Calculated properties

Ba$_{2}$CuO$_{4}$(0 0 1) surface [I4/mmm, tetragonal], 12.8 Å slab by WC -> work function 3.00 eV
InRh$_{3}$(1 0 0) surface [Pmmn, orthorhombic], 4.5 Å slab by PBEsol -> work function 4.80 eV
H$_{2}$Sr$_{2}$Te(1 0 0) surface [I4/mmm, tetragonal], 6.2 Å slab by mBEEF -> work function 3.37 eV
C$_{3}$Ti$_{3}$V(0 0 1) surface [Cmcm, orthorhombic], 4.3 Å slab by LDA -> work function 4.40 eV
barium monosilicide(0 1 0) surface [Pnma, orthorhombic], 10.2 Å slab by MVS -> work function 2.58 eV
F$_{6}$PdRb, (11$\bar{2}$0)-oriented film, ca. 8 Å thick, in the ordered crystal's own setting, outermost F sites occupied by Cl by PBEsol -> work function 7.01 eV
Hf2ZrV2Se10 [C2/m], sheet, 2 layers by LDA -> work function 5.83 eV
AuPdSb$_{2}$, (10$\bar{1}$0)-oriented film, with a thickness of about 15 Å by PBEsol -> work function 4.59 eV
Ta2WCo9, (0001) film, about 12 Å thick ({111} on the underlying cubic axes), with Ir for the outermost Co by HSE06 -> work function 5.27 eV
Au$_{3}$In$_{3}$PdSn$_{3}$(11$\bar{2}$0) surface [P3m1, trigonal], 6.7 Å slab by HISS -> work function 4.40 eV
Zr2TiN2 [C2/m], (010) surface, 6.9 Å film by r²SCAN -> work function 3.39 eV
rhodium monoarsenide(1 0 0) surface [Pnma, orthorhombic], 14.1 Å slab by PBEsol -> work function 4.95 eV